Calculated properties

According to DFT (r2SCAN), a Ga atom (bonded to 4 O; 2.71 Å from the defect) at interstitial H (charge -1; as H on metal; nearest metals Zn at 1.6 Å, Zn at 1.7 Å, Ga at 2.7 Å, In at 2.9 Å and In at 3.3 Å) in amorphous InGaZnO4 (cooled at 3 K/ps) (remark: such values missed their lab check; a learned potential made the glass; usually not the lowest form at this charge) has a ⁷¹Ga NMR quadrupolar coupling parameter C_Q of 19.5 MHz and an EFG asymmetry parameter η of 0.38.